Formula, Space group, System, Functional, Remark, Result
Zr3TaS8, R-3m, "freestanding sheet, 3-layer stack", HSE06+D3(BJ), -, E_vac − E_F 5.27 eV
LiHg2AlSe4, I-4, -, r2SCAN, -, unit cell dimension a 5.908 Å; c-axis length 11.91 Å
Fe4Pt2Pd2Ni, -, "(100) thin film, thickness t ≈ 11 Å (ordered-cell indices)", HSE06, -, calculated energy band gap 0.00 eV
CaB2N4H16, C2/m, "neutral boron-on-nitrogen antisite defect, 69-atom supercell, elemental reference states", LDA, doubtful: it includes the strain energy of another functional's geometry, E_f 0.66 eV